HSE06@PBE gives a free-standing 2D crystal of WS$_{2}$ (+1.6% uniaxial strain in its plane, at right angles to a shortest lattice vector) a calculated electronic band gap of 2.24 eV.
GFN1-xTB (tight binding) predicts that CuI in P3m1 (remark: doubtful: it relaxed to a cell whose proportions differ from the given one's by over 8%) has a calculated electronic band gap of 3.08 eV. In experiments on CuI (F-43m), the band gap is 3.0 eV (approximate).